{"formula": "CaTiGeO₅", "sg": "C2/c", "xc": "r2SCAN", "electronic permittivity by r2SCAN": 4.32}
{"formula": "chalcopyrite copper aluminum diselenide", "sg": "I4̄2d", "xc": "r2SCAN", "electronic permittivity by r2SCAN": 6.96, "experiment": "electronic permittivity 6.3 (298 K, from refractive index squared)"}
{"formula": "RbAg₃S₂", "sg": "C2/m", "xc": "r2SCAN", "electronic permittivity by r2SCAN": 6.51}
{"formula": "GaSiO₃", "sg": "P3̄1m", "xc": "r2SCAN", "electronic permittivity by r2SCAN": 3.30}